Calculated properties

compound & system & method & remark & result \\
\hline
TiN(111) slab capped by a complete O plane in place of the next N plane, with one O–H bond per three capping O atoms & N atom (in C11H24HfN3, which has no bond to the surface; bonded to 2 C and Hf; one of 2 alike) of reacted HfCp(NMe2)3 (turned into C11H24HfN3 (with H from the slab, with no bond to the surface)), θ = 0.62 nm⁻² & r²SCAN+rVV10 & an idealized termination; other products may be lower & N–C bond length 1.45 Å; N–Hf bond length 2.03 Å; z − z(top heavy atom of the adsorbate-free surface) 5.3 Å \\
α-cristobalite SiO2(101) with 2.4 OSiMe3 and 2.4 OH per nm² & N atom (in a molecule with no bond to the surface; bonded to C and N; accepting an H bond from O) of intact adsorbed 1,2,4-triazole, coverage 0.61 per nm² & r²SCAN+rVV10 & one of several forms of this termination & N–C bond length 1.32 Å; bond distance R(N–N) 1.35 Å; H···A distance as acceptor A in O–H···A 1.72 Å; z − z(top heavy atom of the adsorbate-free surface) -1.4 Å \\